Within PBEsol + Boltzmann transport with a constant mean free path, α-Al3Y (structure optimized with r2SCAN) (remark: the same calculation in r2SCAN missed its lab check; so anisotropic that a polycrystal's value can lie far from the mean) is found to have an apparent carrier density from the size of the mean Hall coefficient at 295 K of 4.12 ×10²² cm⁻³ and a Hall mobility at 295 K per nm of mean free path of 0.841 cm²/(V s).
BaSi2 [P6/mmm] (structure optimized with r2SCAN) was studied in PBEsol + Boltzmann transport with a constant mean free path (remark: the same calculation in r2SCAN missed its lab check; the lattice has imaginary phonons at 295 K in one or more functionals; so anisotropic that a polycrystal's value can lie far from the mean), where its apparent carrier density from the size of the mean Hall coefficient at 295 K equals 10.8 ×10²² cm⁻³ and its Hall mobility at 295 K per nm of mean free path equals 0.472 cm²/(V s).
Cs5Hg19 [I4/m] (structure optimized with r2SCAN) was studied in HSE06 + Boltzmann transport with a constant mean free path (remark: the same calculation in r2SCAN missed its lab check), where its apparent carrier density from the size of the mean Hall coefficient at 295 K equals 0.195 ×10²² cm⁻³ and its Hall mobility at 295 K per nm of mean free path equals 6.85 cm²/(V s).
Within PBEsol + Boltzmann transport with a constant mean free path, LuNiAl2 [Cmcm] (geometry optimized at the r²SCAN level, axis convention a < c < b) (remark: the same calculation in r2SCAN missed its lab check; so anisotropic that a polycrystal's value can lie far from the mean) is found to have an apparent carrier density from the size of the mean Hall coefficient at 295 K of 2.19 ×10²² cm⁻³ and a Hall mobility at 295 K per nm of mean free path of 1.72 cm²/(V s).
Within LAK + Boltzmann transport with a constant mean free path, Y3Ni6Ga2 [Im-3m] (structure optimized with r2SCAN) (remark: the same calculation in r2SCAN missed its lab check) is found to have an apparent carrier density from the size of the mean Hall coefficient at 295 K of 35.3 ×10²² cm⁻³ and a Hall mobility at 295 K per nm of mean free path of 0.0669 cm²/(V s).
Ni2B [I4/mcm] (structure optimized with r2SCAN) was studied in HSE06 + Boltzmann transport with a constant mean free path (remark: the same calculation in r2SCAN missed its lab check), where its apparent carrier density from the size of the mean Hall coefficient at 295 K equals 20.8 ×10²² cm⁻³ and its Hall mobility at 295 K per nm of mean free path equals 0.389 cm²/(V s).
Within LAK + Boltzmann transport with a constant mean free path, Li2AuGe [F-43m] (structure optimized with r2SCAN) (remark: the same calculation in r2SCAN missed its lab check) is found to have an apparent carrier density from the size of the mean Hall coefficient at 295 K of 3.09 ×10²² cm⁻³ and a Hall mobility at 295 K per nm of mean free path of 1.84 cm²/(V s).
Within PBEsol + Boltzmann transport with a constant mean free path, Nb5N6 [P63/mcm] (structure optimized with r2SCAN) (remark: the same calculation in r2SCAN missed its lab check) is found to have an apparent carrier density from the size of the mean Hall coefficient at 295 K of 1.46 ×10²² cm⁻³ and a Hall mobility at 295 K per nm of mean free path of 2.36 cm²/(V s).
Within LAK + Boltzmann transport with a constant mean free path, InTe [Fm-3m] (r2SCAN structure) (remark: the same calculation in r2SCAN missed its lab check; without dispersion, so weakly bound layers or chains may lie too far apart) is found to have an apparent carrier density from the size of the mean Hall coefficient at 295 K of 1.69 ×10²² cm⁻³ and a Hall mobility at 295 K per nm of mean free path of 3.01 cm²/(V s).
Ti3Pt5 [Ibam] (geometry optimized at the r²SCAN level, axis convention a < c < b) was studied in r2SCAN + Boltzmann transport with a constant mean free path (remark: this method missed its lab check), where its apparent carrier density from the size of the mean Hall coefficient at 295 K equals 3.75 ×10²² cm⁻³ and its Hall mobility at 295 K per nm of mean free path equals 0.805 cm²/(V s).
Ta3B2 [P4/mbm] (structure optimized with r2SCAN) was studied in HSE06 + Boltzmann transport with a constant mean free path (remark: the same calculation in r2SCAN missed its lab check), where its apparent carrier density from the size of the mean Hall coefficient at 295 K equals 2.12 ×10²² cm⁻³ and its Hall mobility at 295 K per nm of mean free path equals 1.88 cm²/(V s).
La5B2N6 [C2/m] (r2SCAN-relaxed structure, b < c < a) was studied in PBEsol + Boltzmann transport with a constant mean free path (remark: the same calculation in r2SCAN missed its lab check; so anisotropic that a polycrystal's value can lie far from the mean), where its apparent carrier density from the size of the mean Hall coefficient at 295 K equals 0.354 ×10²² cm⁻³ and its Hall mobility at 295 K per nm of mean free path equals 2.99 cm²/(V s).
antiperovskite Ni3InN (structure optimized with r2SCAN) was studied in HSE06 + Boltzmann transport with a constant mean free path (remark: the same calculation in r2SCAN missed its lab check), where its apparent carrier density from the size of the mean Hall coefficient at 295 K equals 0.935 ×10²² cm⁻³ and its Hall mobility at 295 K per nm of mean free path equals 3.23 cm²/(V s).
Sr2Nb5O9 [P4/mmm] (r2SCAN structure) was studied in HSE06 + Boltzmann transport with a constant mean free path (remark: the same calculation in r2SCAN missed its lab check; so anisotropic that a polycrystal's value can lie far from the mean), where its apparent carrier density from the size of the mean Hall coefficient at 295 K equals 1.71 ×10²² cm⁻³ and its Hall mobility at 295 K per nm of mean free path equals 1.14 cm²/(V s).
Pd3Be [Cmcm] (geometry optimized at the r²SCAN level, axis convention a < c < b) was studied in HSE06 + Boltzmann transport with a constant mean free path (remark: the same calculation in r2SCAN missed its lab check), where its apparent carrier density from the size of the mean Hall coefficient at 295 K equals 3.68 ×10²² cm⁻³ and its Hall mobility at 295 K per nm of mean free path equals 1.42 cm²/(V s).
α-PdBi2 [C2/m] (r2SCAN-relaxed structure, b < c < a) was studied in PBEsol + Boltzmann transport with a constant mean free path (remark: the same calculation in r2SCAN missed its lab check), where its apparent carrier density from the size of the mean Hall coefficient at 295 K equals 2.68 ×10²² cm⁻³ and its Hall mobility at 295 K per nm of mean free path equals 1.33 cm²/(V s).
BaAu2Sb2 [P21/m] (DFT-r2SCAN optimised structure, b0 < a0 < c0) was studied in r2SCAN + SOC + Boltzmann transport with a constant mean free path (remark: the same calculation in r2SCAN missed its lab check; without dispersion, so weakly bound layers or chains may lie too far apart; so anisotropic that a polycrystal's value can lie far from the mean), where its apparent carrier density from the size of the mean Hall coefficient at 295 K equals 7.59 ×10²² cm⁻³ and its Hall mobility at 295 K per nm of mean free path equals 0.322 cm²/(V s).
Within HSE06 + Boltzmann transport with a constant mean free path, Nb5Se4 [I4/m] (structure optimized with r2SCAN) (remark: the same calculation in r2SCAN missed its lab check) is found to have an apparent carrier density from the size of the mean Hall coefficient at 295 K of 2.51 ×10²² cm⁻³ and a Hall mobility at 295 K per nm of mean free path of 1.08 cm²/(V s).
Within HSE06 + Boltzmann transport with a constant mean free path, CaPdIn [Pnma] (DFT-r2SCAN optimised structure, b0 < a0 < c0) (remark: the same calculation in r2SCAN missed its lab check; so anisotropic that a polycrystal's value can lie far from the mean) is found to have an apparent carrier density from the size of the mean Hall coefficient at 295 K of 2.69 ×10²² cm⁻³ and a Hall mobility at 295 K per nm of mean free path of 1.39 cm²/(V s).
ε-ZrH2 (structure optimized with r2SCAN) was studied in PBEsol + Boltzmann transport with a constant mean free path (remark: the same calculation in r2SCAN missed its lab check), where its apparent carrier density from the size of the mean Hall coefficient at 295 K equals 1.64 ×10²² cm⁻³ and its Hall mobility at 295 K per nm of mean free path equals 2.01 cm²/(V s).
TlBi2 [P6/mmm] (structure optimized with r2SCAN) was studied in r2SCAN + SOC + Boltzmann transport with a constant mean free path (remark: the same calculation in r2SCAN missed its lab check; without dispersion, so weakly bound layers or chains may lie too far apart; the lattice has imaginary phonons at 295 K in one or more functionals), where its apparent carrier density from the size of the mean Hall coefficient at 295 K equals 3.68 ×10²² cm⁻³ and its Hall mobility at 295 K per nm of mean free path equals 1.31 cm²/(V s).
Within LAK + Boltzmann transport with a constant mean free path, LaPt4Ge12 [Im-3] (structure optimized with r2SCAN) (remark: the same calculation in r2SCAN missed its lab check) is found to have an apparent carrier density from the size of the mean Hall coefficient at 295 K of 2.13 ×10²² cm⁻³ and a Hall mobility at 295 K per nm of mean free path of 1.70 cm²/(V s).
Rh6Sn5B2 [P-62m] (structure optimized with r2SCAN) was studied in PBEsol + Boltzmann transport with a constant mean free path (remark: the same calculation in r2SCAN missed its lab check), where its apparent carrier density from the size of the mean Hall coefficient at 295 K equals 3.84 ×10²² cm⁻³ and its Hall mobility at 295 K per nm of mean free path equals 0.699 cm²/(V s).
Within r2SCAN + Boltzmann transport with a constant mean free path, Re2C [P63/mmc] (structure optimized with r2SCAN) (remark: this method missed its lab check; the bands' parts of the mean Hall coefficient nearly cancel, so unequal scattering could change even its sign; so anisotropic that a polycrystal's value can lie far from the mean) is found to have an apparent carrier density from the size of the mean Hall coefficient at 295 K of 22.7 ×10²² cm⁻³ and a Hall mobility at 295 K per nm of mean free path of 0.250 cm²/(V s).
Lu4Rh7Ge6 [Im-3m] (structure optimized with r2SCAN) was studied in PBEsol + Boltzmann transport with a constant mean free path (remark: the same calculation in r2SCAN missed its lab check; the mean Hall coefficient's sign depends on the scattering that is assumed), where its apparent carrier density from the size of the mean Hall coefficient at 295 K equals 1.22 ×10²² cm⁻³ and its Hall mobility at 295 K per nm of mean free path equals 2.43 cm²/(V s).
SrPb3 [Pm-3m] (structure optimized with r2SCAN) was studied in r2SCAN + SOC + Boltzmann transport with a constant mean free path (remark: the same calculation in r2SCAN missed its lab check; the lattice has imaginary phonons at 295 K in one or more functionals), where its apparent carrier density from the size of the mean Hall coefficient at 295 K equals 0.306 ×10²² cm⁻³ and its Hall mobility at 295 K per nm of mean free path equals 6.72 cm²/(V s).
MgRh6As4 [P-6m2] (structure optimized with r2SCAN) was studied in PBEsol + Boltzmann transport with a constant mean free path (remark: the same calculation in r2SCAN missed its lab check), where its apparent carrier density from the size of the mean Hall coefficient at 295 K equals 2.39 ×10²² cm⁻³ and its Hall mobility at 295 K per nm of mean free path equals 1.26 cm²/(V s).
B2 ScRu (structure optimized with r2SCAN) was studied in PBEsol + Boltzmann transport with a constant mean free path (remark: the same calculation in r2SCAN missed its lab check), where its apparent carrier density from the size of the mean Hall coefficient at 295 K equals 6.72 ×10²² cm⁻³ and its Hall mobility at 295 K per nm of mean free path equals 1.50 cm²/(V s).
La3AlC [Pm-3m] (r2SCAN structure) was studied in r2SCAN + SOC + Boltzmann transport with a constant mean free path (remark: the same calculation in r2SCAN missed its lab check), where its apparent carrier density from the size of the mean Hall coefficient at 295 K equals 0.956 ×10²² cm⁻³ and its Hall mobility at 295 K per nm of mean free path equals 1.77 cm²/(V s).
BaSb2 [P21/m] (DFT-r2SCAN optimised structure, b0 < a0 < c0) was studied in r2SCAN + Boltzmann transport with a constant mean free path (remark: this method missed its lab check; without dispersion, so weakly bound layers or chains may lie too far apart; its Fermi surface is small, so slight doping could change this greatly), where its apparent carrier density from the size of the mean Hall coefficient at 295 K equals 0.0322 ×10²² cm⁻³ and its Hall mobility at 295 K per nm of mean free path equals 6.87 cm²/(V s).
Within LAK + Boltzmann transport with a constant mean free path, WP2 [C2/m] (r2SCAN structure, axes b < c < a) (remark: the same calculation in r2SCAN missed its lab check; so anisotropic that a polycrystal's value can lie far from the mean) is found to have an apparent carrier density from the size of the mean Hall coefficient at 295 K of 2.04 ×10²² cm⁻³ and a Hall mobility at 295 K per nm of mean free path of 1.11 cm²/(V s).
Within PBEsol + Boltzmann transport with a constant mean free path, Zr5Ge3 [P63/mcm] (structure optimized with r2SCAN) (remark: the same calculation in r2SCAN missed its lab check) is found to have an apparent carrier density from the size of the mean Hall coefficient at 295 K of 4.18 ×10²² cm⁻³ and a Hall mobility at 295 K per nm of mean free path of 0.584 cm²/(V s).